DFT results

| Compound | Space group | Theory | Atomic volume [Å³ per atom] |
|---|---|---|---|
| Fe4NbTi5 | P4/mmm | DFT (r2SCAN) | 13.7 |